First-principles data

DFT-PBEsol run on orthorhombic MnRbFrF5 in Pmmm, cobalt atom occupying a manganese lattice site (Co_Mn), substituted fraction x = 1/4 finished: substitution energy = 2.64 eV
HSE12s run on hexagonal YFBr2 in P63/mmc, isolated sheet, 1L finished: ionization potential = 8.51 eV
DFT-HSE06 run on monoclinic ZnCu2Sr2 in C2/m, gold atom occupying a copper lattice site (Au_Cu), substituted fraction x = 1/14 finished: density of states within about 0.4 eV of the Fermi level = 0.458 states/eV per atom
DFT-PBEsol run on tetragonal Sc3GeN in P4/mbm (remark: without LO-TO splitting) finished: top optical phonon = 531 cm⁻¹
r2SCAN+D3(BJ) run on BiGaO3 in Pcca finished: calculated widest gap near the Fermi level = 2.405 eV, calculated gap between filled and empty levels = 2.405 eV
DFT-r2SCAN run on Ni2TeSe3, isolated sheet finished: work function = 4.90 eV
TM run on orthorhombic Zr3Hf3CN5 in Pmm2, neutral missing nitrogen atom (V_N) (site 4 of 5), 24-site supercell, all Δμ = 0 relative to the elemental phases finished: defect formation energy = 3.50 eV
OFR2 run on tetragonal manganese disilicide (MnSi2) in I4/mmm finished: net moment = 0.32 μB per atom
rev-vdW-DF2 run on orthorhombic Ti4N3 in Cmmm, neutral titanium self-interstitial (Ti_i), 28-site supercell finished: density of states within about 0.4 eV of the Fermi level = 0.502 states/eV per atom
MACE-MPA-0 (machine-learned potential) run on ScTl2BiS4 in P2/m, Se substituting for S (6-fold site), 1 in 16 finished: substitution energy = 0.07 eV
DFT-PBEsol run on pyrite-type SnN2(001) surface, film 5.1 angstroms in thickness finished: ionization potential = 4.15 eV
DFT-r2SCAN run on Ni2MoGe3 in Pmc21 finished: density of states within about 0.4 eV of the Fermi level = 0.298 states/eV per atom
DFT-HSE06 run on H-phase AlTi2N, niobium atom occupying a titanium lattice site (Nb_Ti), substituted fraction x = 1/16 finished: density of states within about 0.4 eV of the Fermi level = 0.320 states/eV per atom
DFT-r2SCAN run on SnSiGe2 in Pmm2 finished: lattice constant a = 4.124 Å, lattice constant b = 8.261 Å, lattice constant c = 11.67 Å
vdW-DF2 run on tetragonal AlHg2AgSe4 in I-42m, zinc atom occupying a mercury lattice site (Zn_Hg), substituted fraction x = 1/8 (remark: doubtful: it includes the strain energy of another functional's geometry) finished: substitution energy = -1.47 eV
HISS run on Sr2CaAg2 in P4/mbm, neutral Ca vacancy, 30-atom cell finished: density of states within about 0.4 eV of the Fermi level = 0.559 states/eV per atom